{"formula": "the hcp Ru(0001) / 4 atomic planes of rock-salt TiN(001) / hcp Ru(0001) junction", "case": "listed from the bottom up, matched at 16:11:16 surface cells, strained by up to 2.1%, each crystal's close-packed rows turned from the last one's by 4° then 4°", "xc": "r2SCAN", "remark": "an idealized interface", "interlayer spacing between the TiN and the upper Ru [Å]": 2.24, "shortest N-Ru contact at the top Ru-on-TiN interface [Å]": 2.17, "shortest Ti-Ru contact at the top Ru-on-TiN interface [Å]": 2.43}
{"formula": "gas-phase DEA reaction HN3 + e⁻ → NNN + H⁻", "case": "parent molecule: hydrazoic acid", "xc": "PBE0-D3(BJ)//ωB97X-D3(BJ)", "remark": "not checked against measurements", "thermochemical onset at 0 K [eV]": 3.11}
{"formula": "α-aluminium oxide", "sg": "R-3c, No. 167", "case": "C in an interstitial position (C_i), charge +1, spin 1/2, about C1 symmetry, nucleus: Al with 6 O at 1.82 to 2.11 Å, 2.77 Å from the atom with the most spin", "xc": "PBEsol on HSE06 geometries", "remark": "this charge is never the stable one", "²⁷Al CQ [MHz]": 5.01, "local spin population from Voronoi analysis [electrons]": 0.009}
{"formula": "single titanium adatom at a close-packed step of Cu(100)", "xc": "r²SCAN+rVV10", "step attachment energy at the ascending step edge, relative to the terrace (negative if bound to the step) [eV]": -0.663}